Formula; Symmetry; Case; Functional; Remark; Result
AgNaH₂O₂; C2; -; DFT (PBE); -; "lattice constant a 6.532 Å; lattice constant b 6.532 Å; lattice constant c 3.260 Å; density 3.937 g/cm³; mean distance to the nearest neighbour 1.455 Å; mean distance from Ag to its 14 nearest neighbours 2.766 Å"
PdTiSi₂(1 0 0); Pmn2₁; 5.9 Å film; WC; doubtful: it includes the strain energy of another functional's geometry; surface energy 1.36 J/m2
PtZrSn₂Te₂S₂Se₄; -; freestanding sheet; DFT (PBE); doubtful; ionization energy 5.12 eV
Pb3ZrSn2O9; Cm; -; DFT (r2SCAN); -; theoretical band gap 3.54 eV
Ge2SiC; Pmn21; (100) surface, 9.3 Å film; DFT (PBEsol); -; work function 4.53 eV
ordered Mg₀.₂₅Zn₀.₇₅O; Pm; neutral Zn-site vacancy (V_Zn) (site 2 of 3), 32-atom cell; DFT (PBEsol); -; "mean outward shift of the defect site's first shell of neighbours 0.194 Å; largest shift of a host atom 0.216 Å"
AlSi₅Ge₆; Cm; middle pair; DFT (PBE); -; shortest distance between the two Al atoms 3.752 Å
ordered Hf₀.₅Zr₀.₅N; I4₁/amd; neutral N-site vacancy (V_N), 32-atom cell, from the pure elements; PET-OMAD-S (machine-learned potential); -; formation energy 3.27 eV